HSE06 on r2SCAN geometries gives an O atom (bonded to 1 In, 1 Ga and 2 Zn; 2.91 Å from the defect) at an O vacancy holding one H (charge +1; as H on metal; the missing O was bonded to 1 Ga and 2 Zn; nearest metals Zn at 1.8 Å, Zn at 2.6 Å, Ga at 3.5 Å, Zn at 3.6 Å and Zn at 3.6 Å) in amorphous InGaZnO4 (a-InGaZnO4) (remark: such values missed their lab check; a learned potential made the glass; includes a lasting rearrangement of the glass) a ¹⁷O C_Q of -3.26 MHz.